Calculated properties

Si, Te$_{\mathrm{Si}}$-F$_{\mathrm{i}}$, charge 0, spin 1/2, about C3v symmetry, nucleus: Si with 4 Si at 2.36 Å, 4.49 Å from the atom with the most spin, mean of 3 alike | r2SCAN on HSE06 geometries (remark: the cell is far too small for this state; sensitive to the k-mesh; the isotropic part lacks core polarization) | isotropic HFCC of ²⁹Si: -23.5 MHz | A$_{dip}$(²⁹Si) (A∥ = A$_{iso}$ + 2A_dip): -0.03 MHz
amorphous In-Ga-Zn oxide (In:Ga:Zn = 2:3:1), In atom (bonded to 5 O at 2.01 to 2.58 Å), defect-free, quenched sample 8 | LAK on r2SCAN geometries (remark: such values missed their lab check, which had only other elements; a learned potential made the glass) | ¹¹⁵In quadrupolar coupling constant C_Q: -285 MHz
the reaction Ru(CH2CHCHCH2)(PhEt)* + O* → Ru(cyclo[C(CHCH3)CHCHCHCHCH])(CH2CHCHCH2)* + OH* on Ru(0001) precovered with 5.0 O per nm², 1.59 nm² cell, PhEt: ethylbenzene | optB88-vdW//rev-vdW-DF2 (remark: the same calculation in rev-vdW-DF2 missed its lab check on clean surfaces' barriers; the clean surface's cell may differ in width) | ΔE$_{a}$,app (covered − clean), with gas-phase reference states: 0.80 eV
MgO, N$_{\mathrm{O}}$-N$_{\mathrm{O}}$, charge +2, spin 1, about D2h symmetry, nucleus: O with 6 Mg at 2.06 to 2.17 Å, 3.41 Å from the atom with the most spin, mean of 8 alike | PBEsol on HSE06 geometries | isotropic part of the ¹⁷O hyperfine tensor: -0.40 MHz | axial component of the ¹⁷O hyperfine tensor, (A∥ − A$_{iso}$)/2: -0.46 MHz | ¹⁷O quadrupole coupling constant: -0.79 MHz | N↑ − N↓ in the atom's Voronoi cell: 0.004 electrons
O-deficient site (V_O) with added H close to the a-HfO$_{2}$/a-Al$_{2}$O$_{3}$ interface, 0.9 angstroms inside the HfO$_{2}$ (amorphous) from interface 1 | hybrid DFT (HSE06) (remark: one site in one model; the passivant doesn't stay bonded at the defect; this method missed its lab check) | A$_{iso}$(177Hf) of the atom with the highest spin population, q = +2: 495.1 MHz
clean Rh(111) surface, C atom (in C4H10NSi; bonded to 3 H and C; one of 2 alike) of reacted SiH3(NEt2) (split into C4H10NSi (on Rh) and 3 × H (on Rh)), surface coverage 1.01 nm⁻² | r2SCAN ΔSCF on r2SCAN+rVV10 geometries (remark: not checked against measurements; other products may be lower) | initial-state part of the C 1s shift (relative to C bonded to 3 H and C in gaseous SiH3(NEt2), after adding the adsorbate-free surface's work function): 0.85 eV
gaseous benzotriazole | binary-encounter-Bethe (BEB) theory on G0W0 levels//ωB97X-D3(BJ) (remark: this method missed its lab check) | maximum total ionisation cross section by electron impact: 18.5 Å²
β-ZrF4(-111), reaction ZrH* + F* + H2(g) → ZrH2* + HF(g) at a top Zr atom (originally bonded to 6 F), 1.80 nm² cell | rev-vdW-DF2//r2SCAN+rVV10 (remark: not checked against measurements) | reaction energy of the ligand's uptake: 1.97 eV
H_i defect in amorphous In-Ga-Zn oxide, cation ratio In:Ga:Zn = 2:2:1, E$_{F}$ at CBM, ½H$_{2}$ as reference state, 168-atom structure no. 2 | HISS (remark: a learned potential made the glass; not checked against measurements) | defect formation energy at the lowest-energy site (q = -1, only the hydride counted for q = -1): -0.30 eV
HfF4(100), ligand transfer F* + AlCl(CH3)2 → Cl* + AlF(CH3)2, which hands Cl to a top Hf atom (originally bonded to 6 F; already with 1 Cl in place of as many F), 1.52 nm² cell | HSE06-D3(BJ)//r2SCAN+rVV10 (remark: not checked against measurements) | adsorption energy before reaction (negative if bound): -1.76 eV | energy of reaction between the separated reactants and the separated products: 0.34 eV | ΔE from separated reactants to adsorbed products, prior to desorption: -1.25 eV | reaction energy of the product desorption step: 1.59 eV
the gas-phase ligand exchange ReF6 + BH3 → ReHF5 + BH2F | ωB97M-V//ωB97X-D3(BJ) (remark: not checked against measurements; strong spin-orbit coupling is left out) | transition-state enthalpy at 298 K relative to the separated reactants, doublet path, step 2 of 2: -39.1 kJ mol⁻¹
hydroxyl-terminated α-Al$_{2}$O$_{3}$(0001) at a bridging OH coverage of 15.3 nm⁻², adsorbed product of the step O-H* + O-GaMe2* → (O)2GaMe* + CH4 (earlier: GaMe3 binds at O-H and loses Me as CH4), surface coverage 0.73 nm⁻² | r2SCAN on r2SCAN+rVV10 geometries (remark: the product may have lower forms) | ΔE$_{vac}$ (adsorbate-covered minus adsorbate-free surface): 0.21 eV